DFT results

## C₁₂H₁₂BiBr₃N₂ (#2)
r²SCAN results
r2SCAN band gap without spin-orbit coupling: 3.26 eV

## Gd7CoI12 (P1)
r2SCAN+rVV10 results
per-atom electron population of the occupied Gd(5d) states: 2.1
per-atom electron population of the occupied Gd(4f) states: 7.1
occupied Gd 4f band center relative to the valence band maximum: -6.13 eV
per-atom electron population of the occupied Co(3d) states: 7.7
occupied Co 3d band center relative to the valence band maximum: -2.21 eV
per-atom electron population of the occupied I(5p) states: 5.3

## Sc2InGa (Pmma)
r²SCAN results
NN Sc–Ga separation: 2.86 angstrom
NN Sc–In separation: 3.01 angstrom

## gallium oxide (#160)
r2SCAN shifted to the HSE06 gap results
static index of refraction (electronic only): 1.91
electronic part of the relative permittivity (ε_el): 3.66
589 nm refractive index: 1.95
birefringence in the long-wavelength limit: 0.058
birefringence (λ = 589 nm): 0.053
Abbe number (ν_d): 37
expt.: Ga2O3 (C2/m): refractive index 1.93; Ga2O3 (β, C2/m): electronic permittivity 3.6

## Th2NiB10 (Pbam)
r²SCAN results
hyperbolic window width: 0.00 eV
mean imaginary part of the interband dielectric function from 800 to 2500 nm: 23

## RbBeMnS₃ (#63)
r²SCAN results
effective hole mass along the crystallographic c axis: 0.63 m_0
a-axis hole mass m_h,a: 1.5 m_0

## NbNiSe₃ (#11)
HSE results
theoretical energy band gap: 0.00 eV

## Sc₄CoRh₂ (#166)
r²SCAN results
shear modulus G: 38.6 GPa
Young modulus: 103 GPa
Poisson's coefficient ν: 0.33
mass density: 5.77 g/cm3
bulk modulus: 102 GPa
A^U: 1.0

## InSb₃ (#63)
r2SCAN+rVV10 results
principal component of the electric field gradient at the indium site: 2.52 ×10²¹ V/m²
EFG asymmetry (In): 0.29
absolute value of eQV_zz/h at the indium nucleus: 47.1 MHz
highest NQR transition frequency for In: 7.79 MHz

## KVHSe₂O₇ (#11)
r2SCAN+U results
formation enthalpy: -1.55 eV per atom

## NaBeCl₃ (#2)
r2SCAN+rVV10 shifted to the HSE06 gap results
static index of refraction (electronic only): 1.61
electronic part of the relative permittivity (ε_el): 2.61
589 nm refractive index: 1.63
birefringence in the long-wavelength limit: 0.019
birefringence (λ = 589 nm): 0.020
Abbe number (ν_d): 54

## BiFeO (#13)
r2SCAN+rVV10 results
per-atom electron population of the occupied O(2p) states: 5.2
mean energy of the filled oxygen 2p states measured from the Fermi level: -5.47 eV